triclinic C17H13NO in P-1 by r2SCAN+rVV10 → volume 9.2 Å³ per atom